Computed values

Y2Zn6In [P-3m1] | r²SCAN | electric field gradient Vzz at Zn: 2.54 ×10²¹ V/m² | zinc electric field gradient (EFG) asymmetry parameter: 0.64 | absolute value of eQV_zz/h at the zinc nucleus: 7.51 MHz | highest-frequency Zn NQR line: 2.11 MHz | electric field gradient Vzz at In: 4.08 ×10²¹ V/m² | indium electric field gradient (EFG) asymmetry parameter: 0.00
trigonal Ca1 I1 O6 Y1 [P-31c] | r²SCAN | electric field gradient Vzz at Ca: 0.81 ×10²¹ V/m² | calcium electric field gradient (EFG) asymmetry parameter: 0.00 | absolute value of eQV_zz/h at the calcium nucleus: 0.802 MHz | highest-frequency Ca NQR line: 0.172 MHz | electric field gradient Vzz at Y: 11.7 ×10²¹ V/m² | yttrium electric field gradient (EFG) asymmetry parameter: 0.00
monoclinic Ag1 K1 Se2 Te1 Zr1 [P21/m] | r2SCAN+rVV10 | electric field gradient Vzz at Zr: -3.84 ×10²¹ V/m² | zirconium electric field gradient (EFG) asymmetry parameter: 0.85 | absolute value of eQV_zz/h at the zirconium nucleus: 16.3 MHz | highest-frequency Zr NQR line: 4.43 MHz | electric field gradient Vzz at Te: 22.4 ×10²¹ V/m² | tellurium electric field gradient (EFG) asymmetry parameter: 0.36
tetragonal Au1 C1 Fe1 Sc2 [P4/mmm] | r²SCAN | electric field gradient Vzz at C: -1.71 ×10²¹ V/m² | carbon electric field gradient (EFG) asymmetry parameter: 0.00
NbPd6Cu [P4/mmm] | r²SCAN | electric field gradient Vzz at Nb: -3.97 ×10²¹ V/m² | niobium electric field gradient (EFG) asymmetry parameter: 0.00 | absolute value of eQV_zz/h at the niobium nucleus: 30.7 MHz | highest-frequency Nb NQR line: 5.12 MHz | electric field gradient Vzz at Cu: 0.83 ×10²¹ V/m² | copper electric field gradient (EFG) asymmetry parameter: 0.00
SrYAgS3 [P21/m] | r²SCAN | electric field gradient Vzz at Ag: 4.87 ×10²¹ V/m² | silver electric field gradient (EFG) asymmetry parameter: 0.10 | electric field gradient Vzz at Sr: 1.61 ×10²¹ V/m² | strontium electric field gradient (EFG) asymmetry parameter: 0.36 | absolute value of eQV_zz/h at the strontium nucleus: 11.9 MHz | highest-frequency Sr NQR line: 1.96 MHz
tetragonal Fe1 Ga2 Se4 [P-42m] | r²SCAN | electric field gradient Vzz at Se: -21.3 ×10²¹ V/m² | selenium electric field gradient (EFG) asymmetry parameter: 0.58
triclinic C14H18N2S6 [P-1] | r2SCAN+rVV10 | electric field gradient Vzz at N: -5.66 ×10²¹ V/m² | nitrogen electric field gradient (EFG) asymmetry parameter: 0.16 | absolute value of eQV_zz/h at the nitrogen nucleus: 2.79 MHz | highest-frequency N NQR line: 2.21 MHz